The reaction OH(surface) + 1/2 Cl2(g) → Cl(surface) + 1/2 O2(g) + 1/2 H2(g) on hydroxylated bixbyite Y2O3(111), with 3.1 bridging OH per nm², after replacing 1.0 OH per nm² by Cl (surface area of 1.94 nm² per cell) was studied in RPBE//r2SCAN+rVV10 (remark: not checked against measurements), where its mean reaction energy (from zero up to this coverage) equals 0.54 eV.